{"formula": "a-In–Ga–Zn–O with cation ratio In:Ga:Zn = 1:1:4", "case": "O atom (bonded to 1 In, 1 Ga and 1 Zn; to 2 Ga and 1 Zn without the defect; 2.05 Å from the defect) at an O vacancy holding one H (charge +1; as H on metal; the missing O was bonded to 1 In, 1 Ga and 1 Zn; nearest metals In at 1.8 Å, Zn at 2.5 Å, Ga at 2.6 Å, In at 3.2 Å and Zn at 3.4 Å)", "xc": "r2SCAN", "remark": "not checked against measurements; a learned potential made the glass; without the cell's charged background, about 0.2 eV higher per unit of positive charge; with the core hole its sign may differ", "initial-state O 1s binding-energy shift (relative to its element's mean in the defect-free film) [eV]": -0.28, "initial-state O 1s binding-energy shift (relative to the same atom without the defect) [eV]": -0.13}
{"formula": "a free-standing (0001) film of 6 cation layers cut from α (corundum, R-3c) Ga2O3", "case": "indexed on a 5.0 × 5.0 × 13.4 Å cell, with 1 H2O taken up on each face per 22 Å² cell", "xc": "r2SCAN+rVV10", "remark": "not checked against measurements", "mean cation Bader charge in cation layer 1 (counted from the surface, mean of both faces) [e]": 1.95, "mean cation Bader charge in cation layer 2 (counted from the surface, mean of both faces) [e]": 1.98, "mean cation Bader charge in cation layer 3 (counted from the surface, mean of both faces) [e]": 1.97}
{"formula": "a-In–Ga–Zn–O with cation ratio In:Ga:Zn = 10:1:1", "case": "O atom (of a hydroxyl; neighbours In at 2.08 Å (which has 5 O), In at 2.13 Å (6 O); H at 0.970 Å; 0.97 Å from the defect) at interstitial H (charge +1; as a hydroxyl; nearest metals In at 2.5 Å, In at 2.7 Å, Ga at 2.7 Å, In at 2.8 Å and In at 2.9 Å)", "xc": "HSE06 ΔSCF on r2SCAN geometries", "remark": "a learned potential made the glass; includes a lasting rearrangement of the glass; without the cell's charged background, about 0.2 eV higher per unit of positive charge", "core-level O 1s binding-energy shift (relative to its element's mean in the defect-free film) [eV]": 1.43}
{"formula": "titanium nitride (TiN)", "sg": "Fm-3m", "case": "unsupported nanowire of diameter 0.63 nm with its axis along [111], made, 24 atoms per unit cell, composition Ti12N12", "xc": "RPBE on rescaled r2SCAN geometries", "largest atomic magnetic moment [μB]": 0.33, "lowest atomic magnetic moment (negative if opposed to the largest) [μB]": -0.02, "net sum of the atomic magnetic moments (per 24-atom cell) [μB]": 1.77}
{"formula": "gas-phase dissociative ionization e⁻ + AsMe2(iPr) → AsMe(iPr)⁺ + CH3 + 2 e⁻", "xc": "CCSD(T)//ωB97X-D3(BJ)", "remark": "not checked against measurements", "thermochemical threshold energy at 0 K [eV]": 10.22}
{"formula": "gas-phase dissociation Co(CO)(NO)(SMe2) → Co(CO)(SMe2) + NO", "xc": "ωB97M-V//ωB97X-D3(BJ)", "remark": "not checked against measurements; spin-contaminated", "bond dissociation energy at 0 K [eV]": 1.70}
{"formula": "Ir(111) with one fcc-bound O atom per four top-layer Ir atoms (2×2 periodicity)", "case": "C atom (in C4O4W; bonded to O and W; one of 3 alike) of reacted W(CO)6 (split into C4O4W (on Ir and O) and 2 × CO (on Ir)), areal coverage of 0.98 per square nanometer", "xc": "r2SCAN ΔSCF on r2SCAN+rVV10 geometries", "remark": "its lab check passed, but had no case like this; other products may be lower", "core-level C 1s binding energy (from the Fermi level, calibrated to one measured line) [eV]": 285.34}
{"formula": "gas-phase reaction SCl → S + Cl", "xc": "a collision-limit estimate on PBE0-D3(BJ)", "remark": "not checked against measurements", "log10 of an upper bound on the high-pressure rate constant in s⁻¹ (200 °C)": -17.5, "log10 of an upper bound on the high-pressure rate constant in s⁻¹ (300 °C)": -11.8, "log10 of an upper bound on the high-pressure rate constant in s⁻¹ (400 °C)": -7.8}
{"formula": "reaction Ru(EtCp)(dmpd)* + O* → Ru(CH3C(CH)CHC(CH2)CH3)(EtCp)* + OH* on Ru(10-15)", "case": "dmpd: 2,4-dimethylpentadienyl", "xc": "RPBE//rev-vdW-DF2", "remark": "this method puts whole depositions too far uphill", "reaction energy (each species adsorbed separately) [eV]": -0.71}
{"formula": "GeH3 + H2 abstraction channel of the gas-phase H + GeH4 reaction", "xc": "transition-state theory with Eckart tunneling on PW6B95-D3(BJ)//ωB97X-D3(BJ)", "log10 of the rate constant in cm³ molecule⁻¹ s⁻¹ (100 °C, high-pressure limit)": -10.3, "log10 of the rate constant in cm³ molecule⁻¹ s⁻¹ (200 °C, high-pressure limit)": -10.2, "log10 of the rate constant in cm³ molecule⁻¹ s⁻¹ (300 °C, high-pressure limit)": -10.0, "log10 of the rate constant in cm³ molecule⁻¹ s⁻¹ (400 °C, high-pressure limit)": -9.9}
{"formula": "low-density amorphous InGaZnO4 (5.53 g/cm³)", "case": "O atom (bonded to 1 In, 1 Ga and 1 Zn; 3.31 Å from the defect) at an O vacancy (charge +2; the missing O was bonded to 3 Ga and 1 Zn; nearest metals Ga at 2.1 Å, Zn at 2.3 Å, Ga at 2.4 Å, Ga at 2.4 Å and Ga at 3.1 Å)", "xc": "HSE06 on r2SCAN geometries", "remark": "such values missed their lab check; a learned potential made the glass", "quadrupole coupling C_Q of ¹⁷O [MHz]": 4.24}
{"formula": "the gas-phase reaction Al(N(CH3)2)2(MeCp) → AlH(N(CH3)2)2 + cyclo[C(CH2)CHCHCHCH]", "xc": "CCSD(T)//PBE0-D3(BJ)", "remark": "not checked against measurements", "reaction enthalpy at 298 K [kJ/mol]": 157.4}
{"formula": "polar o-phase (Pca21) HfO2 (001) layer between two grounded Si-terminated CoSi2 (001) contacts", "case": "monodomain ferroelectric 8 cation layers thick, CoSi2 (CaF2 structure) constrained to its in-plane lattice, abrupt interfaces, polarization with respect to Fm-3m fluorite", "xc": "PBEsol on r2SCAN+rVV10 geometries", "remark": "not checked against measurements; the electrode is strained by up to 5.6%", "out-of-plane electric field in the film (negative if it opposes the polarization) [MV/cm]": -0.5}
{"formula": "amorphous In-Ga-Zn oxide (In:Ga:Zn = 5:1:3)", "case": "O atom (bonded to 1 Ga and 2 Zn; 1.67 Å from the defect) at interstitial H (charge -1; as a hydroxyl; nearest metals Ga at 2.4 Å, Ga at 2.5 Å, In at 2.6 Å, Zn at 3.0 Å and In at 3.1 Å)", "xc": "r2SCAN", "remark": "such values missed their lab check; a learned potential made the glass; it may ionize in a larger cell; metals trap two of the electrons, and in HSE06 such forms are almost never as stable as charge +1; includes a lasting rearrangement of the glass", "quadrupole coupling C_Q of ¹⁷O [MHz]": -2.98, "field-gradient asymmetry η": 0.34}
{"formula": "silicon (Si)", "case": "Sn substitutional neighboring an interstitial N atom, charge +1, Cs symmetry, local vibrational mode: the 3rd highest of 3, mostly of atoms other than the defect's N", "xc": "PBEsol at r2SCAN's lattice", "remark": "the structure may be metastable in r2SCAN", "harmonic wavenumber (64-site cell, one k-point) [cm-1]": 535}
{"formula": "B at an interstitial site in the Σ9(114)[1-10] symmetric tilt grain boundary of bcc Mo", "case": "B boundary coverage Γ = 1/(0.21 nm²), extension normal to the boundary at 0 K with the in-plane lattice clamped, bicrystal with 36 sites, least width 4.5 Å and 14 Å between adjacent boundaries", "xc": "RPBE", "remark": "not checked against measurements", "change in the ideal tensile strength from the clean boundary's [%]": 46.6}
{"formula": "[Cu(C6H5N3)(H2O)5]²⁺ in aqueous solution", "case": "octahedral, doublet, ligand bound by 1 ring N, protonated at ring N; ligand, in any protonation state: benzotriazole", "xc": "B3LYP-D4/C-PCM with no outer waters", "remark": "a structure keeps a stray imaginary mode", "bond length from Cu to the ligand's ring N [Å]": 1.978, "shortest bond length from Cu to water [Å]": 2.015, "longest bond length from Cu to water [Å]": 2.329}
{"formula": "reaction Ni(Me-amd)* + O* → Ni(CH3NC(CH3)NCH2)* + OH* on Ni(111)", "case": "Me-amd: N,N'-dimethylacetamidinate", "xc": "RPBE//rev-vdW-DF2", "activation barrier from the separately adsorbed reactants [eV]": 1.38}
{"formula": "gallium antimonide (GaSb)", "case": "substitutional B on the Ga site, chemical potentials referenced to the elemental phases", "xc": "r2SCAN+rVV10 with HSE06 band edges", "remark": "an unsure finite-size correction; not checked against measurements", "formation energy with Fermi level in mid gap [eV]": 1.82, "most stable charge with Fermi level in mid gap [e]": 0.00}
{"formula": "zinc-blende AlP", "sg": "F-43m", "case": "C on Al's site", "xc": "r2SCAN", "unpaired electrons (charge +1)": 0.0, "unpaired electrons (charge 0)": 1}
{"formula": "reaction of the SiO2 model cluster Si(OH)3-OSiH3 with two molecules of HF in water that breaks the Si–O bond", "case": "3 extra explicit H2O, [preassociated etchant] = 1 M, associative mechanism", "xc": "DLPNO-CCSD(T)/CBS//B3LYP-D4 plus ωB97M-V/SMD solvation", "remark": "this method missed its lab check; in ωB97M-V/SMD it lies below a neighboring minimum, so is no barrier from that side", "Gibbs energy of the third transition state relative to the separated reactants (Si-O breaks, 25 °C) [kJ/mol]": 44.2}
{"formula": "H-terminated Si(001)-(2×1) with one subsurface P atom directly below the reaction site", "case": "reaction Ge2H6(g) + H* → GeH3* + GeH4(g) (exchange with a surface group; the two bonds swap partners) at a surface Si atom, 2.36 nm² surface cell", "xc": "r2SCAN+rVV10", "remark": "not checked against measurements; a lower path may exist; its electronic state is in doubt", "activation barrier (from the adsorbed state) [eV]": 2.06, "transition-state energy (relative to the separated reactants) [eV]": 1.72, "reverse barrier (from the adsorbed products) [eV]": 2.07, "overall barrier (largest rise from any state to a later one, desorption included) [eV]": 2.06}
{"formula": "Ca5Si3", "sg": "I4/mcm", "case": "crystal structure from r2SCAN", "xc": "LAK + Boltzmann transport with a constant relaxation time", "remark": "the same calculation in r2SCAN missed its lab check on Hall coefficients for a constant mean free path; the structure isn't fully relaxed; its Fermi surface is small, so slight doping could change this greatly; the mean Hall coefficient's sign depends on the scattering that is assumed", "ordinary weak-field Hall coefficient at 295 K (negative if electron-like) (field along a) [×10⁻¹⁰ m³/C]": -276, "ordinary weak-field Hall coefficient at 295 K (negative if electron-like) (field along c) [×10⁻¹⁰ m³/C]": -374, "ordinary weak-field Hall coefficient at 295 K (negative if electron-like) (averaged over directions) [×10⁻¹⁰ m³/C]": -309}
{"formula": "clean monoclinic WO3(001)", "case": "ordered monolayer of the sulfonic acid C10H5F17O3S (R-SO3H → RSO3* + H*, R = 1H,1H,2H,2H-perfluorodecyl, H* on a surface anion), 1.84 molecules/nm², 1 per cell", "xc": "optB88-vdW on rev-vdW-DF2 geometries", "remark": "this kind of calculation missed its lab check; such changes were mostly too negative; protons moved, so the layer isn't quite the equation's product", "change in work function on coating (the step in the vacuum level, with no band bending) [eV]": -0.67}
{"formula": "He–Cr pair (neutral atoms, isolated)", "case": "lowest state found, referenced to the free atoms", "xc": "scalar-relativistic PBE0", "remark": "not checked against measurements", "interaction energy (2 Å apart) [eV]": 0.413, "interaction energy (2.2 Å apart) [eV]": 0.271, "interaction energy (2.4 Å apart) [eV]": 0.180, "interaction energy (2.6 Å apart) [eV]": 0.118, "interaction energy (2.8 Å apart) [eV]": 0.075}
{"formula": "silver (Ag)", "case": "V_{Ag}-mediated Cu_{Ag} diffusion, path: the lowest for long-range travel", "xc": "RPBE", "remark": "a rival form or path lies close; the same calculation in PBEsol missed its lab check", "lowest principal value of the saddle's elastic dipole less the ground state's orientation average (positive if it expands the crystal) [eV]": 0.0, "middle principal value of the saddle's elastic dipole less the ground state's orientation average (positive if it expands the crystal) [eV]": 1.4, "highest principal value of the saddle's elastic dipole less the ground state's orientation average (positive if it expands the crystal) [eV]": 4.1}
{"formula": "w-CoO(0001) with a bridging OH density of 5.7 × 10¹⁴ cm⁻² (Co native oxide model)", "case": "reaction O-H* + HfCl4 → O-HfCl3* + HCl at a full inhibitor layer of acetylacetone (enol) (bound by Hacac + OH* → C5H7O2* + H2O; 2.8 per nm²), lateral cell area 1.40 nm², under 10 Pa of gas", "xc": "transition-state theory on r2SCAN+rVV10", "remark": "not checked against measurements; from a constrained structure, not a true saddle; the products lie above the transition state; with estimated vibrations", "Arrhenius activation energy of the reaction from the adsorbed state (250 °C) [eV]": 0.81, "log10 of the prefactor of the reaction from the adsorbed state in s⁻¹ (250 °C)": 13.1, "log10 of the rate constant of the reaction from the adsorbed state in s⁻¹ (250 °C)": 5.3, "log10 of the reaction probability per collision (250 °C)": 0.0}
{"formula": "the aqueous reaction H2O + Zr(OH)3(OZr(OH)3) → Zr(OH)4 + Zr(OH)4", "case": "undissociated molecules at 1 mol/L in pure water, no explicit solvent", "xc": "r2SCAN-D4/SMD//B3LYP-D4", "remark": "checked against only a few measurements", "Gibbs energy of reaction at 25 °C [kJ/mol]": 6.9}
{"formula": "Ge(111), with one H on each top Ge atom", "case": "etch step (*Ge)3GeH + HF(g) → (*Ge)2GeHF + *GeH (HF breaking the Ge-Ge back bond), 1.25 nm² cell", "xc": "HSE06-D3(BJ)//r2SCAN+rVV10 with a ωB97M-V cluster correction", "remark": "r2SCAN+rVV10 missed its lab check on barriers", "activation barrier (from the adsorbed state) [eV]": 2.16, "transition-state energy (relative to the separated reactants) [eV]": 2.02, "reverse barrier [eV]": 1.40}
{"formula": "bixbyite indium oxide", "case": "migration of the Mn interstitial, path: the lowest for long-range travel, charge +3", "xc": "HSE06", "remark": "depends on the cell's size; a rival form or path lies close; not checked against measurements", "migration volume (positive if pressure raises the barrier) [Å³]": 5.1}
{"formula": "adlayer of Cp on Si-terminated TiSi(210) (axes b < c < a)", "case": "surface cell area 0.97 nm²", "xc": "optB88-vdW//rev-vdW-DF2", "remark": "not checked against measurements; a forced packing, past saturation", "mean formation energy per adsorbate (5.1 per nm², against CH4(g) and H2(g)) [eV]": 5.86}
{"formula": "indium antimonide (InSb)", "case": "substitutional Ga on the In site, best-case growth conditions for incorporation, μ_Ga = -0.01 eV and μ_In = 0 eV with the elemental standard states as zero", "xc": "r2SCAN+rVV10 with HSE06 band edges", "remark": "an unsure finite-size correction; not checked against measurements", "formation energy with Fermi level at valence band top (charge 0) [eV]": 0.10, "formation energy with Fermi level in mid gap [eV]": 0.10}